First-principles data

Pt3In2 (P63/mmc), Sn substituting for In (site 1 of 3), 1 in 16
functional: DFT (PBEsol)
ΔE_sub: 0.01 eV

Ti2InN (R3m), C substituting for N, 1 in 7
functional: HSE06 hybrid DFT
ΔE_sub: 1.21 eV

stannite-type CdCu2GeTe4, Ca_Cu, 1 out of 8
functional: AM05
remark: doubtful: it includes the strain energy of another functional's geometry
ΔE_sub: -1.47 eV

FeCu3O6 (Cmmm), F substituting for O (4-fold site), 1 in 18
functional: DFT (PBEsol)
remark: not the ground state; doubtful
ΔE_sub: -1.31 eV

rhombohedral Zn4RbP3 (R-3m), Sb_P (4-fold site), 1 out of 12
functional: HSE06 hybrid DFT
ΔE_sub: 0.89 eV

CdHgS2 (I-42d), In substituting for Cd, 1 in 8
functional: HSE06 hybrid DFT
remark: doubtful: it includes the strain energy of another functional's geometry
ΔE_sub: 0.64 eV

cubic ZnCoRuTa (F-43m), Fe_Ru, 1 out of 8
functional: BEEF-vdW
ΔE_sub: 0.58 eV

L12 Ir3Ti (Pm-3m), Mn_Ti, 1 out of 8
functional: r2SCAN meta-GGA
remark: doubtful
ΔE_sub: 2.42 eV

rhombohedral Al3RhCa2 (R-3m), La_Ca, 1 out of 8
functional: r2SCAN meta-GGA
ΔE_sub: -0.23 eV

monoclinic Hg3Cd5Se4Te4 (Pm), Zn_Hg (site 1 of 3), 1 out of 6
functional: DFT (PBEsol)
ΔE_sub: -0.62 eV

Co2Si (Pnma), Sn substituting for Co (site 1 of 2), 1 in 16
functional: HSE06 hybrid DFT
remark: doubtful
ΔE_sub: 1.88 eV

trigonal B3P2Sb (P3m1), Si_P (site 4 of 4), 1 out of 16
functional: r2SCAN+rVV10
remark: doubtful
ΔE_sub: 0.75 eV